Computed values

crystal & space group & case & method & electrons' conductivity mass on HSE06's bands [mₑ] \\
\hline
AsCd3I3 & Pm, #6 & carriers: electrons & a thermal average over PBEsol's bands (fitted to HSE06's, with spin-orbit coupling) & 0.182 \\
BeHgTe2 & I-42d, #122 & carriers: electrons & a thermal average over PBEsol's bands (fitted to HSE06's, with spin-orbit coupling) & 0.317 \\
InSiTe3 & P-31m, #162 & carriers: electrons & a thermal average over PBEsol's bands (fitted to HSE06's, with spin-orbit coupling) & 0.382 \\